DFT results

* trigonal Bi$_{2}$CoO$_{6}$ (P321): r²SCAN+U number of 6s electrons per bismuth atom in filled states 1.3, normalized first moment of the occupied Bi 6s projected density of states about E$_{F}$ -9.45 eV, number of 6p electrons per bismuth atom in filled states 1.1, normalized first moment of the occupied Bi 6p projected density of states about E$_{F}$ -5.09 eV, number of 3d electrons per cobalt atom in filled states 7.1, normalized first moment of the occupied Co 3d projected density of states about E$_{F}$ -2.96 eV